First-principles data

The reaction Ru(tmm)(CO)3 → Ru(CO)3* + tmm* (Ru(tmm)(CO)3 = tricarbonyl(trimethylenemethane)ruthenium) at a full inhibitor layer of butylphosphonic acid (bound by BuPO3H2 → PC4H10O3* + ½ H2; 5.4 per nm²) on Cu(111) (clean surface) (1.48 nm² cell, gas at 10 Pa) was studied in transition-state theory on rev-vdW-DF2//r2SCAN+rVV10 (remark: not checked against measurements; a surface atom is drawn up, over an unknown barrier; from a constrained structure, not a true saddle; its electronic state is in doubt; with estimated vibrations), where its Arrhenius activation energy of the reaction from the adsorbed state (250 °C) equals 3.16 eV, its log10 of the rate constant of the reaction from the adsorbed state in s⁻¹ (250 °C) equals -17.2 and its log10 of the reaction probability per collision (250 °C) equals -32.8.
Within r2SCAN, a substitutional fluorine impurity (F_O) in amorphous In-Ga-Zn-O of composition In:Ga:Zn = 1:3:2 (charge +1, as a fluoride ion, with F bonded to Ga at 1.93 Å, Ga at 1.98 Å, Zn at 2.22 Å) (remark: a learned potential made the glass) is found to have a highest harmonic wavenumber of the defect's atoms, with the host held of 438 cm-1 and a Bader charge of that F of -0.79 e.
clean c-TaN(100) substrate, distorted, after CO2 adsorption (coverage 0.65 per nm², intact) was studied in r2SCAN+rVV10 (remark: the thin slab distorts; the surface is metastable, as it has a lower form; a bond of the surface opens), where its deformation energy of the surface equals 2.27 eV, its deformation energy of the adsorbate equals 5.02 eV, its interaction energy of the deformed adsorbate and surface equals -9.54 eV, its nonlocal dispersion term of the adsorption energy equals -0.20 eV, its zero-point energy change on adsorption equals 0.03 eV and its highest harmonic wavenumber of the adsorbate equals 1140 cm-1.
Within PBEsol ΔSCF on r2SCAN geometries, Nb on In's site in bixbyite In2O3 (space group Ia-3) (charge +2, on the In site with 6 O at 2.13 to 2.23 Å, atom: O with 1 Nb at 1.96 Å and 3 In at 2.27 to 2.37 Å, 2.0 Å from the defect) (remark: such values missed their lab check) is found to have a core-level O 1s binding-energy shift (relative to the perfect crystal) of 1.13 eV.